{"formula": "an O vacancy near the interface of amorphous SiO2 on amorphous InGaZnO4", "case": "1.3 Å into the amorphous InGaZnO4 from interface 1, total charge 0, reaction: the O vacancy + H2 → 2 H on its cations", "xc": "r2SCAN + transition-state theory with a kT/h prefactor", "remark": "one path at one site in one model; not checked against measurements", "decadic logarithm of the forward rate constant in 1/s, corrected for zero-point energy, at 125 °C": 5.6, "decadic logarithm of the forward rate constant in 1/s, corrected for zero-point energy, at 400 °C": 8.8, "log10 of the ZPE-corrected reverse rate constant in s⁻¹ at 125 °C": 2.7, "log10 of the ZPE-corrected reverse rate constant in s⁻¹ at 400 °C": 7.1}
{"formula": "dangling bond on a Si atom bound to one other Si and two O atoms in the vicinity of the SiO₂ interface on (110) Si₀.₇₅Ge₀.₂₅ pseudomorphic to Si", "case": "1.4 Å into the amorphous SiO2 from interface 1, total charge 0, reaction: Si-H + H′2 → Si-H′ + HH′", "xc": "r2SCAN + transition-state theory with a kT/h prefactor", "remark": "one path at one site in one model; the same calculation in HSE06 missed its lab check", "decadic logarithm of the forward rate constant in 1/s, corrected for zero-point energy, at 125 °C": -10.9, "decadic logarithm of the forward rate constant in 1/s, corrected for zero-point energy, at 400 °C": -0.9, "log10 of the ZPE-corrected reverse rate constant in s⁻¹ at 125 °C": -17.2, "log10 of the ZPE-corrected reverse rate constant in s⁻¹ at 400 °C": -4.7}
{"formula": "Si dangling-bond trap with three C back-bonds near the nitridated SiO₂/4H-SiC interface on the polar faces", "case": "0.7 Å into the 4H-SiC from interface 1, the Si face, (0001), of 4H-SiC against nitrided SiO2, total charge 0, reaction: Si• + H2O → Si-OH + H", "xc": "r2SCAN+rVV10 + transition-state theory with a kT/h prefactor", "remark": "one path at one site in one model; the bonds that change differ from those named; not checked against measurements", "decadic logarithm of the forward rate constant in 1/s, corrected for zero-point energy, at 125 °C": 5.9, "decadic logarithm of the forward rate constant in 1/s, corrected for zero-point energy, at 400 °C": 9.0, "log10 of the ZPE-corrected reverse rate constant in s⁻¹ at 125 °C": 2.6, "log10 of the ZPE-corrected reverse rate constant in s⁻¹ at 400 °C": 7.1}
{"formula": "near-interfacial As DB backed by one Al and two Ga in the Al₂O₃/GaAs(001) heterostructure (As-terminated substrate)", "case": "1.0 Å into the GaAs from interface 2, the lower As-terminated (001) face of GaAs against Al2O3, total charge 0, reaction: among the atoms of As• + HF, a step that breaks As-H and Al-F and forms As-H and Al-F", "xc": "RPBE + transition-state theory with a kT/h prefactor", "remark": "one path at one site in one model; a more direct path may be much lower; an end point may not be fully relaxed; more than one step, with one saddle converged; not checked against measurements", "decadic logarithm of the forward rate constant in 1/s, corrected for zero-point energy, at 125 °C": -11.1, "decadic logarithm of the forward rate constant in 1/s, corrected for zero-point energy, at 400 °C": -1.1, "log10 of the ZPE-corrected reverse rate constant in s⁻¹ at 125 °C": 1.9, "log10 of the ZPE-corrected reverse rate constant in s⁻¹ at 400 °C": 6.6}
{"formula": "near-interface As dangling bond back-bonded to one Al, one Ga and one In in Al₂O₃/As-terminated In₀.₅Ga₀.₅As(001)", "case": "1.0 Å into the In0.5Ga0.5As from interface 2, the lower As-terminated (001) face of In0.5Ga0.5As against Al2O3, total charge 0, reaction: As• + NH3 → As-NH2 + H", "xc": "r2SCAN+rVV10 + transition-state theory with a kT/h prefactor", "remark": "one path at one site in one model; the bonds that change differ from those named; the released atom ends up bonded, not free; not checked against measurements", "decadic logarithm of the forward rate constant in 1/s, corrected for zero-point energy, at 125 °C": 3.2, "decadic logarithm of the forward rate constant in 1/s, corrected for zero-point energy, at 400 °C": 7.4, "log10 of the ZPE-corrected reverse rate constant in s⁻¹ at 125 °C": -2.9, "log10 of the ZPE-corrected reverse rate constant in s⁻¹ at 400 °C": 3.8}
{"formula": "O vacancy near the interface of La-doped HfO2/SiO2 on Si(001)", "case": "0.3 Å into the amorphous SiO2 from interface 3, the second interface of SiO2 with HfO2, total charge +1, reaction: H in the O vacancy → the vacancy + H on a nearby anion", "xc": "HSE06 + transition-state theory with a kT/h prefactor", "remark": "one path at one site in one model; not checked against measurements", "decadic logarithm of the forward rate constant in 1/s, corrected for zero-point energy, at 125 °C": -15.9, "decadic logarithm of the forward rate constant in 1/s, corrected for zero-point energy, at 400 °C": -3.9, "log10 of the ZPE-corrected reverse rate constant in s⁻¹ at 125 °C": 10.6, "log10 of the ZPE-corrected reverse rate constant in s⁻¹ at 400 °C": 11.8}
{"formula": "defect-free O site near the all-amorphous interface of Al₂O₃ on InGaZn₄O₇", "case": "3.8 Å into the amorphous InGaZn4O7 from interface 2, total charge +1, reaction: among the atoms of O-H, a step that breaks Zn-O, Zn-O and O-H and forms Zn-O and O-H", "xc": "HSE06 + transition-state theory with a kT/h prefactor", "remark": "one path at one site in one model; a more direct path may be much lower; not checked against measurements", "decadic logarithm of the forward rate constant in 1/s, corrected for zero-point energy, at 125 °C": -0.1, "decadic logarithm of the forward rate constant in 1/s, corrected for zero-point energy, at 400 °C": 5.5, "log10 of the ZPE-corrected reverse rate constant in s⁻¹ at 125 °C": 5.2, "log10 of the ZPE-corrected reverse rate constant in s⁻¹ at 400 °C": 8.6}
{"formula": "oxygen vacancy (V_O) close to the interface between amorphous HfO₂ and amorphous InGaZnO₄", "case": "5.7 Å into the amorphous HfO2 from interface 1, total charge +2, reaction: H in the O vacancy + H on a nearby anion → the vacancy + H2", "xc": "r2SCAN + transition-state theory with a kT/h prefactor", "remark": "one path at one site in one model; the reactants have a lower arrangement; not checked against measurements", "decadic logarithm of the forward rate constant in 1/s, corrected for zero-point energy, at 125 °C": 9.3, "decadic logarithm of the forward rate constant in 1/s, corrected for zero-point energy, at 400 °C": 11.0}
{"formula": "Si dangling bond with two Si and one O back bonds near the Si(001)/SiO₂ interface", "case": "1.2 Å into the Si from interface 1, total charge 0, reaction: Si-H + H′2 → Si-H′ + HH′", "xc": "HSE06 + transition-state theory with a kT/h prefactor", "remark": "one path at one site in one model; this method missed its lab check", "decadic logarithm of the forward rate constant in 1/s, corrected for zero-point energy, at 125 °C": -13.9, "decadic logarithm of the forward rate constant in 1/s, corrected for zero-point energy, at 400 °C": -2.7, "log10 of the ZPE-corrected reverse rate constant in s⁻¹ at 125 °C": -5.7, "log10 of the ZPE-corrected reverse rate constant in s⁻¹ at 400 °C": 2.1}
{"formula": "Ge dangling bond with two Ge and one O back bonds near the Ge(001)/GeO₂ interface", "case": "0.9 Å into the Ge from interface 1, total charge +1, reaction: Ge-H + H in a bond of the channel → bare Ge + H2", "xc": "HSE06 + transition-state theory with a kT/h prefactor", "remark": "one path at one site in one model; more than one step, with one saddle converged; not checked against measurements", "decadic logarithm of the forward rate constant in 1/s, corrected for zero-point energy, at 125 °C": -2.0, "decadic logarithm of the forward rate constant in 1/s, corrected for zero-point energy, at 400 °C": 4.3, "log10 of the ZPE-corrected reverse rate constant in s⁻¹ at 125 °C": -1.4, "log10 of the ZPE-corrected reverse rate constant in s⁻¹ at 400 °C": 4.7}
{"formula": "Si DB (back bonds: 2 Ge, 1 O) near the HfO₂/SiO₂/Si₀.₇₅Ge₀.₂₅(001) interface (Si₀.₇₅Ge₀.₂₅ pseudomorphic to Si)", "case": "0.4 Å into the Si0.75Ge0.25 from interface 4, the lower (001) face of Si0.75Ge0.25 against SiO2, total charge -1, reaction: Si-H + H in a bond of the channel → bare Si + H2", "xc": "HISS + transition-state theory with a kT/h prefactor", "remark": "one path at one site in one model; the bonds that change differ from those named; the same calculation in HSE06 missed its lab check", "decadic logarithm of the forward rate constant in 1/s, corrected for zero-point energy, at 125 °C": -8.1, "decadic logarithm of the forward rate constant in 1/s, corrected for zero-point energy, at 400 °C": 0.7}
{"formula": "O vacancy close to the Si(001)/Si₄O₅N₂ interface", "case": "4.7 Å into the amorphous Si4O5N2 from interface 1, total charge 0, reaction: among the atoms of Si-Si + H2, a step that breaks H-H and forms Si-H and Si-H", "xc": "HSE06 + transition-state theory with a kT/h prefactor", "remark": "one path at one site in one model; a more direct path may be much lower; may include a change elsewhere in the stack; not checked against measurements", "decadic logarithm of the forward rate constant in 1/s, corrected for zero-point energy, at 125 °C": -1.7, "decadic logarithm of the forward rate constant in 1/s, corrected for zero-point energy, at 400 °C": 4.5, "log10 of the ZPE-corrected reverse rate constant in s⁻¹ at 125 °C": -34.9, "log10 of the ZPE-corrected reverse rate constant in s⁻¹ at 400 °C": -15.1}
{"formula": "a regular Hf-O bond near the interface of orthorhombic Hf0.5Zr0.5O2(100) on amorphous SiO2", "case": "0.2 Å into the orthorhombic Hf0.5Zr0.5O2 from interface 1, total charge 0, reaction: Hf-O + H2 → Hf-H + H-O", "xc": "RPBE + transition-state theory with a kT/h prefactor", "remark": "one path at one site in one model; not checked against measurements", "decadic logarithm of the forward rate constant in 1/s, corrected for zero-point energy, at 125 °C": -21.2, "decadic logarithm of the forward rate constant in 1/s, corrected for zero-point energy, at 400 °C": -7.0, "log10 of the ZPE-corrected reverse rate constant in s⁻¹ at 125 °C": -13.8, "log10 of the ZPE-corrected reverse rate constant in s⁻¹ at 400 °C": -2.7}
{"formula": "nitrogen dangling bond with two Ga and one Al back-bond neighbors near the interface between Al₂O₃ and Al₀.₂₅Ga₀.₇₅N(0001)", "case": "1.1 Å into the Al0.25Ga0.75N from interface 2, the N face, (000-1), of Al0.25Ga0.75N against Al2O3, total charge 0, reaction: N-H + H′2 → N-H′ + HH′", "xc": "r2SCAN + transition-state theory with a kT/h prefactor", "remark": "one path at one site in one model; not checked against measurements", "decadic logarithm of the forward rate constant in 1/s, corrected for zero-point energy, at 125 °C": -18.6, "decadic logarithm of the forward rate constant in 1/s, corrected for zero-point energy, at 400 °C": -5.5, "log10 of the ZPE-corrected reverse rate constant in s⁻¹ at 125 °C": -18.6, "log10 of the ZPE-corrected reverse rate constant in s⁻¹ at 400 °C": -5.5}
{"formula": "O vacancy near the a-Al₂O₃/ZnO(112̄0) interface", "case": "3.8 Å into the ZnO from interface 1, total charge +1, reaction: H in the O vacancy → the vacancy + H on a nearby anion", "xc": "r2SCAN + transition-state theory with a kT/h prefactor", "remark": "one path at one site in one model; not checked against measurements", "decadic logarithm of the forward rate constant in 1/s, corrected for zero-point energy, at 125 °C": -11.4, "decadic logarithm of the forward rate constant in 1/s, corrected for zero-point energy, at 400 °C": -1.2}
{"formula": "oxygen vacancy (V_O) close to the interface between amorphous HfO₂ and amorphous InGaZn₄O₇", "case": "2.9 Å into the amorphous InGaZn4O7 from interface 2, total charge 0, reaction: the O vacancy + H2 → 2 H on its cations", "xc": "HSE06 + transition-state theory with a kT/h prefactor", "remark": "one path at one site in one model; the reactants have a lower arrangement; not checked against measurements", "decadic logarithm of the forward rate constant in 1/s, corrected for zero-point energy, at 125 °C": 8.0, "decadic logarithm of the forward rate constant in 1/s, corrected for zero-point energy, at 400 °C": 10.3}
{"formula": "an O vacancy near the interface of amorphous HfO2 on amorphous InGa3Zn2O8", "case": "0.2 Å into the amorphous HfO2 from interface 1, total charge +1, reaction: H in the O vacancy → the vacancy + H on a nearby anion", "xc": "HISS + transition-state theory with a kT/h prefactor", "remark": "one path at one site in one model; not checked against measurements", "decadic logarithm of the forward rate constant in 1/s, corrected for zero-point energy, at 125 °C": -1.3, "decadic logarithm of the forward rate constant in 1/s, corrected for zero-point energy, at 400 °C": 4.7, "log10 of the ZPE-corrected reverse rate constant in s⁻¹ at 125 °C": 6.5, "log10 of the ZPE-corrected reverse rate constant in s⁻¹ at 400 °C": 9.3}
{"formula": "N DB with three Ga back bonds near the Si₃N₄/GaN interfaces on the polar faces", "case": "0.9 Å into the GaN from interface 2, the N face, (000-1), of GaN against Si3N4, total charge 0, reaction: N-H → bare N + H on a nearby anion", "xc": "RPBE + transition-state theory with a kT/h prefactor", "remark": "one path at one site in one model; not checked against measurements", "decadic logarithm of the forward rate constant in 1/s, corrected for zero-point energy, at 125 °C": 10.5, "decadic logarithm of the forward rate constant in 1/s, corrected for zero-point energy, at 400 °C": 11.7}
{"formula": "near-interface N dangling bond back-bonded to two Si and one Al for Si₃N₄ on polar Al₀.₂₅Ga₀.₇₅N faces", "case": "1.2 Å into the amorphous Si3N4 from interface 1, the metal face, (0001), of Al0.25Ga0.75N against Si3N4, total charge 0, reaction: N-H + H′2 → N-H′ + HH′", "xc": "r2SCAN + transition-state theory with a kT/h prefactor", "remark": "one path at one site in one model; an end point may not be fully relaxed; more than one step, with one saddle converged; not checked against measurements", "decadic logarithm of the forward rate constant in 1/s, corrected for zero-point energy, at 125 °C": -0.7, "decadic logarithm of the forward rate constant in 1/s, corrected for zero-point energy, at 400 °C": 5.1}
{"formula": "O vacancy near the amorphous-Al₂O₃/bixbyite-In₂O₃(001) interface", "case": "2.4 Å into the bixbyite In2O3 from interface 1, total charge +1, reaction: H in the O vacancy → the vacancy + H on a nearby anion", "xc": "r2SCAN + transition-state theory with a kT/h prefactor", "remark": "one path at one site in one model; not checked against measurements", "decadic logarithm of the forward rate constant in 1/s, corrected for zero-point energy, at 125 °C": -7.8, "decadic logarithm of the forward rate constant in 1/s, corrected for zero-point energy, at 400 °C": 0.9}